Calculated properties

Ti2HfIr2CoGa2 (P-4m2) by r2SCAN meta-GGA -> density of electronic states g(E) within roughly 0.4 eV on either side of the Fermi level 0.679 states/eV per atom
Co4ZnSi3 (R3, #146), neutral Zn_Co (next to 6 Co, 5 Si and 2 Zn), supercell of 32 atoms by HSE06 hybrid DFT -> density of electronic states g(E) within roughly 0.4 eV on either side of the Fermi level 0.124 states/eV per atom, spin polarization around the Fermi energy 14.42 %, net spin magnetisation per cell 7.005 μB, maximum local spin moment 1.036 μB
Ti3CuAl2 (P2/m, #10), neutral v_Al (site 1 of 3), supercell of 24 atoms by r2SCAN meta-GGA -> density of electronic states g(E) within roughly 0.4 eV on either side of the Fermi level 1.006 states/eV per atom
Ti2W2C3 (R3m, #160), Hf_Ti (3-fold site), 1 out of 8 by r²SCAN+rVV10+SOC -> density of electronic states g(E) within roughly 0.4 eV on either side of the Fermi level 0.408 states/eV per atom
Ta6Nb (R-3, #148) by r2SCAN meta-GGA -> density of electronic states g(E) within roughly 0.4 eV on either side of the Fermi level 1.294 states/eV per atom
LaPd6Si4 (P-6m2, #187), Ga_Si (9-fold site), 1 out of 12 by DFT (PBEsol) -> density of electronic states g(E) within roughly 0.4 eV on either side of the Fermi level 0.427 states/eV per atom
TiW2MoAl12 (Pmm2, #25), neutral v_Al (site 7 of 8), supercell of 32 atoms by HSE06 hybrid DFT -> density of electronic states g(E) within roughly 0.4 eV on either side of the Fermi level 0.169 states/eV per atom
LaZr4Se8 (R-3m, #166), S_Se (3-fold site), 1 out of 16 by DFT (PBEsol) -> density of electronic states g(E) within roughly 0.4 eV on either side of the Fermi level 0.399 states/eV per atom
Zr2TaC2 (C2/c), neutral Zr interstitial, 30-atom cell by HSE06 hybrid DFT -> density of electronic states g(E) within roughly 0.4 eV on either side of the Fermi level 0.283 states/eV per atom
Ba2Ga3Al4Ge (P-4m2, #115), neutral v_Ga (4-fold site), supercell of 40 atoms by r²SCAN+SOC -> density of electronic states g(E) within roughly 0.4 eV on either side of the Fermi level 0.268 states/eV per atom
Ta3W (P4/mmm, #123), neutral v_Ta (next to 8 Ta), supercell of 32 atoms by r2SCAN meta-GGA -> density of electronic states g(E) within roughly 0.4 eV on either side of the Fermi level 0.990 states/eV per atom
HgSb2 (P-3m1), Bi substituting for Sb, 16.7% Bi by TM -> density of electronic states g(E) within roughly 0.4 eV on either side of the Fermi level 0.362 states/eV per atom
Sr7In3O2 (P2/m) by r²SCAN+SOC -> density of electronic states g(E) within roughly 0.4 eV on either side of the Fermi level 0.416 states/eV per atom
silver indium selenide (AgInSe2) (R-3m, #166), Hg_Ag, 1 out of 7 by r²SCAN-L -> density of electronic states g(E) within roughly 0.4 eV on either side of the Fermi level 0.272 states/eV per atom
V2FeS4 (C2/m, #12) by DFT (PBEsol) -> density of electronic states g(E) within roughly 0.4 eV on either side of the Fermi level 0.716 states/eV per atom, spin polarization around the Fermi energy -12.94 %, maximum local spin moment 0.708 μB, alloy formation enthalpy from the C2/m parent compounds V3S4 and Fe3S4 -28.01 meV/atom
NbMoCr4 (F-43m, #216), Re_Mo, 1 out of 4 by TPSS -> density of electronic states g(E) within roughly 0.4 eV on either side of the Fermi level 1.287 states/eV per atom